r²SCAN predicts that NaSbP2S6 (P21) has an energy separation between the two highest valence bands of 0.09 eV.
r2SCAN shifted to the HSE06 gap gives the cesium iridium lead hydride CsIrPbH6 (P3m1) a static index of refraction (electronic only) of 2.16, an electronic contribution to the dielectric constant of 4.68, a refractive index at 589 nm of 2.28, a static electronic birefringence of 0.264, an optical anisotropy Δn (589 nm) of 0.331 and an Abbe number of 12.
r²SCAN gives Li3Al(BO3)2 (P-1) an elastic constant C11 of 202 GPa, an elastic constant C12 of 52.0 GPa, an elastic constant C13 of 61.3 GPa, an elastic constant C22 of 87.3 GPa, an elastic constant C23 of 63.4 GPa and an elastic constant C33 of 153 GPa.
GW (G₀W₀@r2SCAN) gives Ge2Se3S (Cm) a calculated E_gap of 2.6 eV.
r²SCAN predicts that YRhZn intermetallic (Pnma) has a 4d orbital population per Y atom (occupied states) of 2.1, a normalized first moment of the occupied Y 4d projected density of states about E_F of -2.47 eV, a 4d orbital population per Rh atom (occupied states) of 8.7, a normalized first moment of the occupied Rh 4d projected density of states about E_F of -2.37 eV, a 3d orbital population per Zn atom (occupied states) of 10 and a normalized first moment of the occupied Zn 3d projected density of states about E_F of -7.25 eV.
r²SCAN gives BaIr2Ga3 intermetallic (Cmcm) a calculated E_gap of 0.0 eV.
r²SCAN gives the potassium aluminum tungsten oxide KAlW2O8 (P-3m1) an atomic volume of 16 A^3/atom.
r2SCAN+rVV10 predicts that the francium neptunium sulfide FrNpS2 (P63/mmc) has a calculated E_gap of 0.6 eV.
HSE gives the barium arsenide Ba2As (Cmc21) a calculated min. direct gap of 0.58 eV.
r²SCAN predicts that VWRh2 intermetallic (P4/mmm) has a nearest-neighbour V–Rh distance of 2.70 Å and a nearest-neighbour W–Rh distance of 2.70 Å.
r²SCAN gives Sc2Au3Zn5 intermetallic (Cmc21) an atomic volume of 17 A^3/atom.
r²SCAN predicts that Rh2RuIrSe8 (P2/m) has a nearest-neighbour Ru–Se distance of 2.47 Å, a nearest-neighbour Ir–Se distance of 2.49 Å and a nearest-neighbour Rh–Se distance of 2.49 Å.